exchange reaction Co(CH2CHCH2)(CO)3(g) + SiH2Cl2(g) → CoCl(CO)3(g) + SiH2ClCH2CHCH2(g) | PW6B95-D3(BJ)//ωB97X-D3(BJ) (remark: not checked against measurements) | reaction enthalpy at 298 K: 11.6 kJ/mol
gaseous MoO2(acac)2, name: bis(acetylacetonato)dioxomolybdenum | ωB97X-D3(BJ) | shortest Mo-O distance (center to ligand): 1.670 Å | longest Mo-O distance (center to ligand): 2.226 Å | smallest O-Mo-O angle: 74 degrees | largest O-Mo-O angle: 165 degrees
initially bare (110)-oriented rutile TiO2 after replacement of 7.8 × 10¹⁴ O atoms/cm² with 2 F per atom removed, lateral cell area of 1.15 nm² | HSE06//r2SCAN+rVV10 (remark: a rebuilt layer, which a real surface needn't reach; sensitive to the slab's thickness) | highest occupied level of the slab's upper half (relative to vacuum): -9.92 eV | lowest unoccupied level of the slab's upper half (relative to vacuum): -6.14 eV
the gas-phase reaction GeMe2Cl2 → GeMeCl2 + Me | CCSD(T)//PBE0-D3(BJ) | bond dissociation enthalpy at 298 K: 337.0 kJ/mol
originally adsorbate-free amorphous InGaZnO4 following an uptake of 12.0 HBr per nm², reaction HBr(g) → HBr(surface, split or whole), lateral cell area of 1.16 nm² | r2SCAN+rVV10 (remark: not checked against measurements; a rebuilt layer, which a real surface needn't reach; one patch of a glass that a learned potential made) | mean reaction energy (from zero up to this coverage): -1.62 eV | mean reaction energy (from 7.7 per nm² up to this coverage): -1.17 eV
*CH3O → *HCHO + *H over Mo(321) | optB88-vdW//rev-vdW-DF2 (remark: the same calculation in rev-vdW-DF2 missed its lab check) | activation barrier from the adsorbed reactant: 0.80 eV
gas-phase reaction Sb(NEtMe)3 + H2O → Sb(NEtMe)2(OH) + HNEtMe | ωB97M(2)//PBE0-D3(BJ) (remark: not checked against measurements; the barrier from the reactants' complex may be much higher) | activation enthalpy at 298 K (one step, from separated reactants): 25.5 kJ/mol
CN adlayer on the Si-terminated CoSi2 (111) facet, simulation cell of 1.12 nm² in the surface plane | r2SCAN+rVV10//rev-vdW-DF2 (remark: not checked against measurements) | mean formation energy per adsorbate (0.9 per nm², against CH4(g), NH3(g) and H2(g)): 2.70 eV | mean formation energy per adsorbate (3.6 per nm², against CH4(g), NH3(g) and H2(g)): 2.65 eV | mean formation energy per adsorbate (5.4 per nm², against CH4(g), NH3(g) and H2(g)): 2.63 eV | mean formation energy per adsorbate (8.1 per nm², against CH4(g), NH3(g) and H2(g)): 2.66 eV | mean formation energy per adsorbate (9.0 per nm², against CH4(g), NH3(g) and H2(g)): 2.83 eV
SiN(CH3)2 adsorbed on the Si-terminated NiSi2(111) surface | rev-vdW-DF2 | net Bader charge on the adsorbate: -0.24 e | work function change on adsorption (one adsorbate per 1.15 nm²): -0.71 eV | highest harmonic wavenumber of the adsorbate: 3019 cm-1
monoclinic HfO2 in P21/c, F on O's site next to interstitial H, on the O site with 3 Hf neighbours at a mean 2.08 Å, net spin 1 μB at charge -1 and 0 μB at charge -2, in a metastable form at charge -2 | HSE06 hybrid DFT (remark: one charge is never the lowest (negative U); one charge would lose its carrier to a band) | transition level above valence band (-1/-2): 5.75 eV | transition level below conduction band (-1/-2): -0.03 eV
vacancy-compensated Mg-doped Pca2₁ ZrO2, Mg on 6.25% of cation sites and vacancies on 3.12% of O sites, biaxially strained (0%) (111) film, one Zr30Mg2O62 special quasi-random supercell, monodomain state, direction 1 the long axis and direction 3 the polar axis, with P measured from fluorite | r2SCAN+rVV10 (remark: not checked against measurements) | piezoelectric constant e33: -0.40 C/m² | piezoelectric constant e31: 1.13 C/m² | piezoelectric constant e32: -1.67 C/m² | piezoelectric constant e15: 0.11 C/m² | piezoelectric constant e24: 1.01 C/m²
RuCp2 adsorbed on bare Ti(0001), coverage 0.84 per nm², reacted: split into RuC10H8 (on Ti) and 2 × H (on Ti), 1 Ru-C and 2 C-H bonds opened | r2SCAN+rVV10 (remark: this method missed its lab check; the slab's magnetism is unchecked; the slab's magnetism is probably much exaggerated; other products may be lower) | reactive adsorption energy from the gas (negative if exothermic): -5.96 eV
O vacancy near the interface of HfO2 on SiO2 on Si(110), 0.6 Å into the amorphous SiO2 from interface 2, the first interface of SiO2 with HfO2, at a site bonded to 2 Hf + 1 Si, Fermi level at the VBM of Si, against O2 molecules | HSE06 hybrid DFT (remark: one site in one model; not converged with the cell's size; not checked against measurements) | formation energy (charge +2): 3.90 eV | formation energy (charge +1): 5.27 eV
vacuum-separated Hf0.5Zr0.5O2 (111) slab containing 8 cation planes and constructed from the non-centrosymmetric orthorhombic structure (space group Pca2_1), [001] polar axis, Hf and Zr on alternating atomic planes, coverage per 45 Å² of 1 OH⁻ (positive face) and 1 H⁺ (negative face) | r2SCAN+rVV10 (remark: not checked against measurements) | spacing between cation layers 7 and 8 (counted from the polarization's positive face): 2.937 Å
an isolated pair of neutral Ne and Ir atoms, lowest electronic state found, head-on collision, by centre-of-mass energy | scalar-relativistic CCSD(T) (remark: not checked against measurements; lacks spin-orbit coupling, which matters here) | distance of closest approach (at 3 eV): 1.762 Å | distance of closest approach (at 10 eV): 1.459 Å | distance of closest approach (at 30 eV): 1.220 Å
clean (110) surface of tungsten, reaction C6H13S* → C6H13* + S* at a full inhibitor layer of hexanethiol (bound by HexSH → C6H13S* + ½ H2; 6.1 per nm²), lateral cell area: 1.48 nm² | transition-state theory on optB88-vdW//r2SCAN+rVV10 (remark: r2SCAN+rVV10 missed its lab check on layers' densities and losses; the products may lie far above their lowest places; the reference surface relaxed to a lower form) | log10 of the reverse rate constant in s⁻¹ (250 °C): 7.9